First-principles data

When Mg<sub>Zn</sub> in GaInO<sub>4</sub>Zn [R3m] (ordered model, neutral) is calculated with r2SCAN, the Mg-O bond length (3 nearest O atoms) is 1.99 Å, the harmonic magnesium–oxygen stretch constant for the 3 closest oxygen atoms is 5.4 eV/Å², the Mg–O distance (4th nearest O atom) is 2.00 Å, the bond-stretching force constant k between Mg and its 4th closest O atom is 4.8 eV/Å², the Mg–O distance (5th nearest O atom) is 2.35 Å and the bond-stretching force constant k between Mg and its 5th closest O atom is -1.1 eV/Å².